PET-OMAD-S (machine-learned potential) predicts that RuRh in #166 has a volume per atom of 13.4 Å³ per atom.